DFT results

S_O near the a-HfO2/monolayer WS2 interface, 3-coordinated site (all Hf) in amorphous HfO2, 3.0 Å away from interface 1; r2SCAN+rVV10 (remark: one site in one model; one charge is only metastable; includes a wider rearrangement of the stack; the same calculation in HSE06 missed its lab check); (+1/0) charge transition level above the VBM of monolayer WS2 -0.34 eV